DFT results

According to r²SCAN, NiGa3 in Pnma has a reflectivity (450 nm) of 60 %, a reflectivity (550 nm) of 63 %, a reflectivity (633 nm) of 65 % and a reflectivity (650 nm) of 65 %.

According to r²SCAN, ZrNb₂B₄ in Immm has a reflectivity (450 nm) of 47 %, a reflectivity (550 nm) of 50 %, a reflectivity (633 nm) of 55 % and a reflectivity (650 nm) of 55 %.

According to r²SCAN, Pd2NiSi in Cmcm has a reflectivity (450 nm) of 48 %, a reflectivity (550 nm) of 54 %, a reflectivity (633 nm) of 57 % and a reflectivity (650 nm) of 57 %.

According to r²SCAN, CaPd in Pnma has a reflectivity (450 nm) of 43 %, a reflectivity (550 nm) of 51 %, a reflectivity (633 nm) of 56 % and a reflectivity (650 nm) of 58 %.